Calculated properties

* PdCu₂Sn₄ [C2/m]: HISS volume 20 Å³ per atom
* AgCuF₆ [P312]: PBEsol volume 12 Å³ per atom